Calculated properties

We ran DFT-r2SCAN on C2 Co1 Sm1 [Amm2] and found that its electrical resistivity along the a axis at 300 K is 54 μΩ·cm, its resistivity ρb at T = 300 K is 67 μΩ·cm and its ρc(300 K) is 57 μΩ·cm. When SrPtAs [P63/mmc] is calculated with DFT-r2SCAN, the electrical resistivity along the a axis at 300 K is 33 μΩ·cm and the ρc(300 K) is 480 μΩ·cm. When ScGe2 (scandium digermanide) [Cmcm] is calculated with DFT-r2SCAN, the electrical resistivity along the a axis at 300 K is 19 μΩ·cm, the resistivity ρb at T = 300 K is 33 μΩ·cm and the ρc(300 K) is 14 μΩ·cm. We ran DFT-r2SCAN on Al4 Ge1 Ir1 [I4_1/amd] and found that its electrical resistivity along the a axis at 300 K is 17 μΩ·cm and its ρc(300 K) is 17 μΩ·cm. When SnNbS2 [P63/mmc] is calculated with PBEsol with spin–orbit coupling, the electrical resistivity along the a axis at 300 K is 22 μΩ·cm and the ρc(300 K) is 66 μΩ·cm. When Mg1 Ru1 Sn4 [I4/mcm] is calculated with DFT-r2SCAN, the electrical resistivity along the a axis at 300 K is 79 μΩ·cm and the ρc(300 K) is 15 μΩ·cm. When N2 Si1 Ti4 [Cmcm] is calculated with DFT-r2SCAN, the electrical resistivity along the a axis at 300 K is 29 μΩ·cm, the resistivity ρb at T = 300 K is 98 μΩ·cm and the ρc(300 K) is 55 μΩ·cm. When Ga1 Sb2 Sm1 [C222_1] is calculated with DFT-r2SCAN, the electrical resistivity along the a axis at 300 K is 28 μΩ·cm, the resistivity ρb at T = 300 K is 270 μΩ·cm and the ρc(300 K) is 29 μΩ·cm. We ran DFT-PBEsol on Al1 Ga1 Mn2 [Pmmm] and found that its electrical resistivity along the a axis at 300 K is 15 μΩ·cm, its resistivity ρb at T = 300 K is 16 μΩ·cm and its ρc(300 K) is 17 μΩ·cm. When In3 Rh2 Ti3 [P-62m] is calculated with DFT-r2SCAN, the electrical resistivity along the a axis at 300 K is 96 μΩ·cm and the ρc(300 K) is 29 μΩ·cm. When TiAs2 (titanium diarsenide) [Pnnm] is calculated with DFT-r2SCAN, the electrical resistivity along the a axis at 300 K is 190 μΩ·cm, the resistivity ρb at T = 300 K is 55 μΩ·cm and the ρc(300 K) is 85 μΩ·cm. We ran DFT-r2SCAN on Sc2ZrN3 [Immm] and found that its electrical resistivity along the a axis at 300 K is 11 μΩ·cm, its resistivity ρb at T = 300 K is 10 μΩ·cm and its ρc(300 K) is 12 μΩ·cm. We ran DFT-r2SCAN on P2 Sc3 Te1 [P6_3/mmc] and found that its electrical resistivity along the a axis at 300 K is 12 μΩ·cm and its ρc(300 K) is 650 μΩ·cm. We ran DFT-r2SCAN on LaRh3 [R-3m] and found that its electrical resistivity along the a axis at 300 K is 88 μΩ·cm and its ρc(300 K) is 100 μΩ·cm. We ran DFT-r2SCAN on Ga7 La2 Mg1 [P-4m2] and found that its electrical resistivity along the a axis at 300 K is 48 μΩ·cm and its ρc(300 K) is 45 μΩ·cm. When Ge1 Nb5 [Cmmm] is calculated with DFT-r2SCAN, the electrical resistivity along the a axis at 300 K is 62 μΩ·cm, the resistivity ρb at T = 300 K is 56 μΩ·cm and the ρc(300 K) is 33 μΩ·cm.